When MoCl5 adsorbed on a full inhibitor layer of (3-aminopropyl)triethoxysilane (bound by APTES + H* → SiC7H18NO2* + C2H6O; 1.4 per nm²), less one molecule per cell, on amorphous SiO2 with 4.1 OH/nm² (10 Pa gas pressure, 1.45 nm² cell) is calculated with transition-state theory on HSE06-D3(BJ)//r2SCAN+rVV10 (remark: not checked against measurements; one patch of a glass that a learned potential made; the slab has a lower form; with estimated vibrations), the log10(equilibrium coverage) of the molecularly adsorbed species at 400 °C, as a fraction of sites and with reactions neglected is -2.6. We ran transition-state theory on r2SCAN+rVV10 on pinacolborane adsorbed on amorphous Si3N4 with 4.3×10¹⁴ cm⁻² NH2 and 4.3×10¹⁴ cm⁻² NH (10 Pa gas pressure, 1.16 nm² cell) (remark: not checked against measurements; one patch of a glass that a learned potential made; the slab has a lower form) and found that its log10(equilibrium coverage) of the molecularly adsorbed species at 250 °C, as a fraction of sites and with reactions neglected is -6.0. When RuO4 adsorbed on bare W(110) surface (10 Pa gas pressure, 1.13 nm² cell) is calculated with transition-state theory on optB88-vdW//r2SCAN+rVV10 (remark: not checked against measurements; a lower, reacted state exists), the log10(equilibrium coverage) of the molecularly adsorbed species at 250 °C, as a fraction of sites and with reactions neglected is 0.0. We ran transition-state theory on r2SCAN+rVV10 on tricarbonyl(1,3-cyclohexadiene)ruthenium adsorbed on a full inhibitor layer of ethanol (bound by EtOH → C2H5O* + ½ H2; 5.7 per nm²) on bare Ru(0001) surface (10 Pa gas pressure, 1.57 nm² cell) (remark: not checked against measurements; it binds more strongly between the inhibitors; rates may be too high at low temperature; with estimated vibrations) and found that its log10(equilibrium coverage) of the molecularly adsorbed species at 250 °C, as a fraction of sites and with reactions neglected is -10.4.